First-principles data

tetragonal Cd2SeS (space group P-4m2), superlattice, 3/3 stacking by r²SCAN+D3(BJ)-ATM => volume 26.7 Å³ per atom